First-principles data

1. amorphous 1:2:1 indium-gallium-zinc oxide, O atom (neighbours Ga at 1.85 Å (which has 4 O), Ga at 1.86 Å (5 O), In at 2.23 Å (6 O)), defect-free, melt-quenched sample 1: r2SCAN ΔSCF (remark: not checked against measurements; a learned potential made the glass) core-level O 1s binding-energy shift (relative to its element's mean in the defect-free film) -0.21 eV
2. Ge-Ge bond-breaking attack of HF2⁻(aq) on the Ge(GeH3)3-GeH3 cluster model of germanium, 3 extra explicit H2O, [etchant] = 1 M, direct route, no adduct: ωB97M-V/SMD//B3LYP-D4 (remark: this method missed its lab check; no saddle was found, so a constrained structure stands in for it) Gibbs energy of the first transition state relative to the separated reactants (Ge-F forms and Ge-Ge breaks, 25 °C) 163.7 kJ/mol
3. dissociative electron attachment to gas-phase CFI yielding CI⁻ + F: B2GP-PLYP-D3(BJ)//ωB97X-D3(BJ) (remark: not checked against measurements) thermochemical threshold energy at 0 K 3.12 eV
4. β-Si3N4 (P63/m), O on N's site, charge -2, spin 1/2, on the N site with 3 Si at a mean 1.74 Å, about C1 symmetry, nucleus: Si with 4 N at 1.73 to 1.74 Å, 3.1 Å from the atom with the most spin: r2SCAN on HSE06 geometries (remark: this charge is never the stable one; the isotropic part lacks core polarization) isotropic ²⁹Si hyperfine coupling a -63.0 MHz, axial ²⁹Si hyperfine coupling b (A∥ = a + 2b) -3.16 MHz
5. gas-phase reaction SiMe3(NHSiMe3) + H2O → SiMe3(OH) + SiMe3(NH2): ωB97M-V//PBE0-D3(BJ) (remark: not checked against measurements) reaction enthalpy at 298 K -29.4 kJ/mol, Gibbs energy of reaction at 298 K and 1 bar -40 kJ/mol, Gibbs energy of reaction at 500 K and 1 bar -50 kJ/mol, Gibbs energy of reaction at 700 K and 1 bar -60 kJ/mol
6. Al-doped HfO2/SiO2 gate stack on Si(001), Si atom (bonded to 4 O at 1.60 to 1.62 Å; 1.7 Å into the amorphous SiO2 from the Si/SiO2 interface at the channel's upper face) in a stack: HSE06 ΔSCF (remark: atoms' shifts narrowly missed their lab check; one small model of the interface; the frozen core made Si's shifts 12% too large in test molecules; includes this model's interface dipole) core-level Si 2p binding-energy shift (relative to the mean line inside the Si) 3.55 eV
7. Cl-passivated Ge(001)-(2×1), reaction P(SiH3)3(g) + Cl* → P(SiH3)2* + SiH3Cl(g) (exchange with a surface group; the two bonds swap partners) at a surface Ge atom, 2.56 nm² surface cell: r2SCAN+rVV10 length of the new P-Ge bond in the product 2.32 Å
8. amorphous 5:1:3 indium-gallium-zinc oxide, O atom (bonded to 1 In, 1 Ga and 2 Zn; 3.70 Å from the defect) at an O vacancy (charge 0; the missing O was bonded to 2 In and 2 Zn; nearest metals Zn at 1.7 Å, Zn at 1.8 Å, In at 2.4 Å, In at 2.7 Å and Zn at 2.7 Å): r2SCAN meta-GGA (remark: such values missed their lab check; a learned potential made the glass) quadrupole coupling C_Q of ¹⁷O -1.49 MHz, field-gradient asymmetry η 0.59
9. amorphous SiO2 with 4.1 OH per nm², Ta atom (in Cl3Ta; bonded to 3 Cl, and to 2 O of the surface) of the adsorbed product of the step O-H* + O-TaCl4* → (O)2TaCl3* + HCl (earlier: TaCl5 binds at O-H and loses Cl as HCl), coverage 0.69 per nm²: HSE06 ΔSCF on r2SCAN+rVV10 geometries (remark: its lab check passed, but had no case like this; one small patch, and a learned potential made the glass; the surface is metastable, as it has a lower form; its calibration, in a metal, may not carry over; the product may have lower forms; less sure for a transition metal in a compound) core-level Ta 4f7/2 binding energy (from the vacuum level of the adsorbate-free surface, calibrated to one measured line) 33.30 eV
10. AlN (aluminium nitride) (No. 186), ordered alloy with Si on 1 of 8 Al sites, wurtzite-type, uncharged Al7SiN8 cell in space group P3m1, [0001] tensile loading with all other stresses relaxed to zero: HSE06 on r2SCAN geometries (remark: on a coarse k-mesh that may miss the band edges) band gap (from the highest filled to the lowest empty level, so zero if the guest adds carriers, at r2SCAN's highest stress) 0.00 eV
11. hydroxylated m-ZrO2(-111) surface (4.5 bridging OH/nm²), reaction O-H* + Ru(EtCp)2 → O-Ru(EtCp)* + EtCpH (Ru(EtCp)2 = bis(ethylcyclopentadienyl)ruthenium) at a full inhibitor layer of aniline (bound by aniline + OH* → C6H6N* + H2O; 2.3 per nm²), less one molecule per cell,, 1.33 nm² supercell: HSE06-D3(BJ)//r2SCAN+rVV10 (remark: not checked against measurements) reaction energy (from the separated reactants to the adsorbed products) 0.62 eV
12. dissociation of ZrBr⁻ into Zr⁻ and Br in the gas phase: ωB97M-V//ωB97X-D3(BJ) (remark: not checked against measurements; includes a large, rough spin-orbit shift; an atom's spin-orbit lowering may be too small) dissociation energy at 0 K 4.80 eV
13. the reaction HCl* + O* → OH* + Cl* on Al-terminated Al3Ta(110): r2SCAN+rVV10//rev-vdW-DF2 (remark: not checked against measurements) reaction energy (each species adsorbed separately) -1.32 eV
14. glassy In2O3, In atom (bonded to 5 O; 3.18 Å from the defect) at an O vacancy (charge +2; the missing O was bonded to 3 In; nearest metals In at 2.2 Å, In at 2.4 Å, In at 2.6 Å, In at 3.2 Å and In at 3.6 Å): r2SCAN meta-GGA (remark: not checked against measurements; a learned potential made the glass; without the cell's charged background, about 0.2 eV higher per unit of positive charge; with the core hole its sign may differ) initial-state In 1s binding-energy shift (relative to its element's mean in the defect-free film) 0.33 eV, initial-state In 1s binding-energy shift (relative to the same atom without the defect) 0.05 eV
15. pristine W(110), H2 adsorbed on a full inhibitor layer of hexafluoroacetylacetone (enol) (bound by Hhfac → C5HO2F6* + ½ H2; 2.0 per nm²), 1.48 nm² slab cell, gas phase at 10 Pa: transition-state theory on rev-vdW-DF2//r2SCAN+rVV10 (remark: r2SCAN+rVV10 missed its lab check on layers' densities and losses; the adsorbed molecule has a nearly broken bond) log10 of the equilibrium fractional coverage by the intact molecule, ignoring reactions (250 °C) -5.7
16. HfO2 (polar orthorhombic, Pca2_1) co-doped with Al on 12.5% and Si on 6.25% of cation sites, with charge-compensating vacancies on 3.12% of the O sublattice, zero stress, single Hf26Al4Si2O62 SQS, single domain, axis 1 ∥ long axis, axis 3 ∥ P (fluorite reference): DFT (PBEsol) (remark: not checked against measurements) piezoelectric constant e33 -1.48 C/m², piezoelectric constant e31 -0.84 C/m², piezoelectric constant e32 -1.40 C/m², piezoelectric constant e15 -0.21 C/m², piezoelectric constant e24 1.01 C/m²
17. CO adsorbed on Mo(110) precovered with 10.7 CO per nm², 1.12 nm² cell: rev-vdW-DF2 (remark: this method missed its lab check on clean surfaces) adsorption energy (negative if bound) -0.93 eV, change in adsorption energy from the clean surface (positive if weaker) 1.04 eV
18. reaction Ni(tmeda)* → Ni* + tmeda* on Ni/Si-terminated NiSi(111), tmeda: tetramethylethylenediamine: RPBE//rev-vdW-DF2 activation barrier from the adsorbed reactant 0.77 eV
19. N_O substitution in the W(110)/amorphous Al2O3/W(110) sandwich containing 6.2 extra O per nm², in a-Al2O3, 8.8 Å from the outermost atomic plane of the electrode at interface 1, coordinated by 3 Al, 8.8×10¹³ cm⁻²: LAK (remark: one site in one model; includes another atom's leaving its site; includes a wider rearrangement of the stack; a lone defect's would differ; not checked against measurements) formation energy at the electrode's Fermi level (against N2 molecules and O2 molecules) 3.22 eV
20. the gas-phase abstraction Cu(iPr-amd) + OH → Cu(CH3CH(CH3)NC(CH3)NC(CH3)CH3) + H2O, iPr-amd: N,N'-diisopropylacetamidinate: ωB97X-D3(BJ) reaction entropy at 298 K and 1 bar 1.9 J/(mol K), zero-point contribution to the reaction enthalpy -0.1 kJ/mol
21. formation of IrH(CH2CHCH2)(NH2)(CO)3 from Ir(CH2CHCH2)(CO)3 and NH3 by gas-phase oxidative addition: r2SCAN-D4//ωB97X-D3(BJ) (remark: the same calculation in ωB97M-V missed its lab check on transition metals' reaction enthalpies) reaction enthalpy at 298 K 91.2 kJ/mol
22. SiO2/4H-SiC (polar faces), O vacancy (charge -1; spin moment 1 μB; 1.7 Å into the amorphous SiO2 from the interface at the C face (000-1) of 4H-SiC; nearest its centre are Si at 1.8 Å, O at 2.0 Å and O at 2.5 Å) in a stack: PBEsol on HSE06 geometries (remark: atoms' shifts narrowly missed their lab check; one small model of the interface) initial-state O 1s binding-energy shift caused by the defect (one atom 3.0 Å from the defect's centre) -0.44 eV, initial-state C 1s binding-energy shift caused by the defect (one atom 3.0 Å from the defect's centre) -0.16 eV, initial-state Si 2p binding-energy shift caused by the defect (one atom 3.0 Å from the defect's centre) -0.24 eV, initial-state O 1s binding-energy shift caused by the defect (one atom 3.2 Å from the defect's centre) -0.58 eV, initial-state C 1s binding-energy shift caused by the defect (one atom 3.3 Å from the defect's centre) -0.44 eV, initial-state Si 2p binding-energy shift caused by the defect (one atom 3.4 Å from the defect's centre) -0.58 eV
23. Al3Sc (scandium trialuminide) (No. 221), free-standing 1.18 nm thick (111) film, slab of 5 atomic layers, ordered O adlayer (3.5 atoms/nm²) on the top surface: PBEsol on rescaled r2SCAN geometries density of states at the Fermi level (per atom of the conductor) 0.365 states/(eV atom)
24. ZnS (zinc(II) sulfide) (No. 216), slip by 1/2[1-10] on (111), shuffle-set slip, εzz = −3% (z along the slip-plane normal), with the work term for the corresponding constant stress: r2SCAN meta-GGA (remark: not checked against measurements) unstable stacking fault energy (relaxed only along the normal) 997 mJ/m², fraction of the slip at the energy's maximum (relaxed only along the normal) 0.5, greatest restoring stress (relaxed only along the normal) 8.85 GPa